DFT results

bare C54-TiSi2(001) versus methylated amorphous SiO2 (a model of SiOCH), with 2.8 Si-CH3 and 1.4 OH per nm², initial uptake of tricarbonyl(2,3-dimethylbutadiene)ruthenium with no inhibitor, precursor at 10 Pa | transition-state theory on rev-vdW-DF2//r2SCAN+rVV10 (no better than guessing on published processes) (remark: this method missed its lab check on sticking probabilities; first steps on ideal surfaces, not a film's selectivity; one patch of a glass that a learned potential made; the slab has a lower form; the slab may have a lower form; this approach missed its lab check on selectivity; uptake on SiOCH may be too low; uptake on TiSi2(001) may be too high) | log₁₀ of the uptake-rate ratio of TiSi2(001) to SiOCH at 150 °C: 14.3